{"formula": "ordered In0.4Al0.4Ga0.2Sb0.8As0.2", "sg": "Imm2, No. 44", "xc": "PBEsol", "remark": "doubtful: the gap is so narrow that the bands may be crossed or inverted", "calculated smallest direct gap [eV]": 0.065}
{"formula": "ordered Zn0.25Hg0.75Se0.5S0.25Te0.25", "sg": "Pm, No. 6", "xc": "Stillinger-Weber (force field)", "bulk modulus [GPa]": 58}
{"formula": "Lu3ScN2O3", "sg": "Cm, No. 8", "xc": "HSE06", "remark": "doubtful: it includes the strain energy of another functional's geometry", "energy of mixing from Lu4N2O3 and Sc4N2O3 in the C2/m structure [meV/atom]": 5.710}
{"formula": "ordered Mg0.25Hg0.75Se", "sg": "P-43m, No. 215", "case": "on the lattice of MgHg3S4", "xc": "r2SCAN", "mean distance to the nearest neighbour [Å]": 2.496, "mean distance from the Se site to its 4 nearest neighbours [Å]": 2.540}